DFT results

Within DFT (PBEsol), Ni5PtSi3 (Amm2) (remark: doubtful: it relaxed to a cell whose proportions differ from the given one's by over 8%) is found to have a computed band gap of 0.00 eV.
Within hybrid DFT (HSE06), BaHg2P2 (P-3m1) (on the lattice of RaHg2P2) is found to have a computed band gap of 0.00 eV.
Sr2Co2O5 (P4/mmm) was studied in PBEsol+U+SOC, where its computed band gap equals 0.00 eV.
Within vdW-DF3-opt2, ordered Pb2MgSe2.5Te0.5 (P-3m1) is found to have a computed band gap of 0.35 eV.